We ran r2SCANh on Zr2AlC MAX phase and found that its formation energy is -0.78 eV/atom.
We ran r2SCAN0 on Mg31MnO32 (Pm-3m) and found that its formation energy is -2.98 eV/atom.
We ran HSE06+D3 on Bi2In4S9 (P2_1/m) and found that its formation energy is -0.63 eV/atom.
We ran r2SCANh on Ca8BiTa11O38 (P2) and found that its formation energy is -3.06 eV/atom.
We ran r2SCAN on AgCuGa2O4 (P-6m2) and found that its formation energy is -1.46 eV/atom.
We ran r2SCANh on PtGe15Te8Se8 (P1) and found that its formation energy is -0.07 eV/atom.
We ran r2SCAN+rVV10 on KPbP (P63mc) and found that its formation energy is -0.39 eV/atom.
When Ti6Ni7Ga16N (Fm-3m) is calculated with r2SCAN, the formation energy is -0.54 eV/atom.
When barium indate (Ima2) is calculated with r2SCAN, the formation energy is -2.32 eV/atom.
We ran r2SCAN on Mg14Ag13 (Pm-3m) and found that its formation energy is -0.20 eV/atom.
When Ba7FeTi20O36 (Cm) is calculated with r2SCAN+U, the formation energy is -3.00 eV/atom.
We ran r2SCAN+rVV10 on Ni3Cu4Zn (C2/m) and found that its formation energy is -0.02 eV/atom.
When NbO (Fm-3m) (no spin) is calculated with r2SCAN, the formation energy is -1.39 eV/atom. In the lab, NbO (Pm-3m) shows a formation enthalpy of -419.9 kJ/mol (298 K).
We ran r2SCAN on Mg16CuC24 (C2) (spin polarization neglected) and found that its formation energy is 0.21 eV/atom.
When ScIn(AsO4)2 (C2/m) is calculated with HSE06, the formation energy is -1.90 eV/atom.
We ran r2SCAN on RbScSnO4 (Pm) and found that its formation energy is -2.51 eV/atom.
When RbCu3O2 (P-3m1) is calculated with r2SCAN, the formation energy is -0.79 eV/atom.
We ran r2SCANh on ordered Mg0.5Zn0.5SnS3O12 (R3) and found that its formation energy is -1.64 eV/atom.
When ordered Ba0.2Sr0.8O (C2/m) is calculated with r2SCAN+U, the formation energy is -2.99 eV/atom.
We ran r2SCANh on BiNb3O9 (P2_1) (spin polarization neglected) and found that its formation energy is -2.61 eV/atom.
We ran r2SCAN on Tb3PSe2 (Immm) and found that its formation energy is -2.06 eV/atom.
We ran r2SCAN on La3Au4 (R-3) and found that its formation energy is -0.90 eV/atom.
When Na2ZnSnS4 (I-4) is calculated with r2SCAN+rVV10, the formation energy is -0.98 eV/atom.
When NaInTe2 (Ibam) is calculated with r2SCAN+rVV10, the formation energy is -0.73 eV/atom.